First-principles data

compound	case	theory	remark	result
Sn impurity at the Σ9 (221)[11̄0] symmetric tilt grain boundary in body-centered cubic Mo	solute coverage of one atom per 0.89 nm²	DFT-r2SCAN	not checked against measurements	free-surface segregation energy from a substitutional site in bulk Mo (negative if bound) (solute left where the cleavage finds it) -2.36 eV
Ti at the coincidence-site interface formed by Mo(110) and wurtzite-type AlN(0001̄) with N termination	area per solute 0.84 nm², supercell with 6:5 surface cells, rotation angle 19.5°, in-plane strains in AlN of 1.4% and -0.6%	DFT-r2SCAN	not checked against measurements; an idealized interface, with no sites tried inside the AlN; includes a transfer of charge that parted faces wouldn't have	free-surface segregation energy from a substitutional site in bulk Mo (negative if bound) (solute on the AlN fracture surface) -4.84 eV